{"formula": "Mn3B", "sg": "P42/n", "xc": "DFT-r2SCAN", "crystallographic density Dx [g/cm3]": 7.10, "cohesive energy [eV per atom]": 4.13, "total DOS at the Fermi energy [per eV per atom]": 0.578}
{"formula": "Mg3As2", "sg": "P63/mmc", "xc": "r²SCAN+rVV10", "crystallographic density Dx [g/cm3]": 3.11, "cohesive energy [eV per atom]": 3.04, "expt.": "Mg3As2 (phase not stated): density 3.148 g/cm³ (298 K, cubic)"}